Simulation summary

Task: estimate the r²SCAN result for Ta₅Ga₂Ge [I4/mcm].
Answer: unscreened free-electron (Drude) plasma energy 2.93 eV, smallest principal value of unscreened ħω_p 2.53 eV, lowest plasmon energy 20.43 eV, solar absorptance at zero transmittance 46 %, luminous transmittance T_lum for a 10 nm thin film 20 % and spectral extent of optical hyperbolicity 0.00 eV

Task: estimate the r2SCAN+SOC result for MgAl2Br8 [C2/c].
Answer: valence-band spin splitting Δv 0.00 meV, valence-band spin-splitting constant 0.00 eV Å, energy separation of the spin-split conduction bands 0.00 meV and conduction-band spin-splitting coefficient α 0.00 eV Å

Task: estimate the r²SCAN result for AgAuSn₂ [P2₁/m].
Answer: ρλ along the worst axis 14.5 ×10⁻¹⁶ Ω m²

Task: estimate the r²SCAN result for Ba₂MgZn₄In₃ [P4̄m2].
Answer: ⟨q_Bader⟩(Ba) 1.22 e, ⟨q_Bader⟩(Mg) 1.29 e, ⟨q_Bader⟩(Zn) -0.59 e and ⟨q_Bader⟩(In) -0.45 e

Task: estimate the r²SCAN result for Ho₄RhCd [F4̄3m].
Answer: elastic constant C11 105 GPa, elastic constant C12 43.8 GPa and elastic constant C44 28.2 GPa

Q: What does r2SCAN+rVV10 shifted to the HSE06 gap give for Sr3SiH2 [Cmcm]?
A: The n(0) is 3.20, the ε∞ is 10.2, the refractive index at 589 nm is 3.46, the long-wavelength Δn is 0.165, the birefringence Δn at 589 nm is 1.763 and the E_onset (direct absorption, α = 1/μm) is 0.92 eV.

Q: What does r²SCAN give for Ba₄PtSn [C2/c]?
A: The net magnetization is 0.1 μB per atom.

Task: estimate the r²SCAN result for pyrochlore Dy₂Sn₂O₇.
Answer: elastic constant C11 341 GPa, elastic constant C12 115 GPa and elastic constant C44 98.7 GPa

Q: What does r2SCAN shifted to the HSE06 gap give for BaCu₃O₄ [Cmmm]?
A: The E_onset (direct absorption, α = 1/μm) is 3.29 eV, the calculated absorption edge offset above Eg is 0.60 eV, the E_onset (direct absorption, α = 10/μm) is 3.29 eV, the α_dir(589 nm) is 0.00 per μm and the photovoltaic efficiency limit of a 0.5 μm film from direct optical transitions is 1.8 %.

Q: What does r²SCAN give for Sr₂CaCu₄O₈ [Cmmm]?
A: The principal component of the electric field gradient at the strontium site is 4.12 ×10²¹ V/m², the asymmetry parameter η of the Sr EFG tensor is 0.49, the abs(CQ) for Sr is 30.4 MHz, the highest zero-field quadrupole resonance frequency of the Sr nuclei is 4.97 MHz, the principal component of the electric field gradient at the calcium site is -2.12 ×10²¹ V/m² and the asymmetry parameter η of the Ca EFG tensor is 0.08.

Task: estimate the r²SCAN result for TaRhCu [Ama2].
Answer: lightness (L*) 75, a* 2, colour coordinate b* -4 and CIELAB chroma 4

Q: What does HSE06 give for Ag₆BiF₁₂ [P1̄]?
A: The calculated Eg is 1.0 eV.

Task: estimate the r²SCAN result for Ca2MgIn9 [P4/mmm].
Answer: first-neighbor distance r(In–In) 3.20 Å, shortest Mg–In bond length 3.20 Å and shortest Ca–In bond length 3.30 Å

Q: What does r²SCAN give for LiCaGe₂ [Pnma]?
A: The N_3d(EF) of Ca in states/(eV·Ca atom) is 0.37, the N_4s(EF) of Ge in states/(eV·Ge atom) is 0.021 and the N_4p(EF) of Ge in states/(eV·Ge atom) is 0.41.

Task: estimate the r²SCAN result for Zr₂(PO₄)₂(SO₄) [Pc].
Answer: electron effective mass me* at 16° from the (001) normal 8.9 mₑ, me* at 16° from a 13 mₑ and b-axis electron effective mass 20 mₑ

Q: What does r2SCAN+rVV10 give for AgPd₂AuF₈ [P1̄]?
A: The number of 2p electrons per fluorine atom in filled states is 5.6 and the occupied F 2p band centre relative to the VBM is -4.74 eV.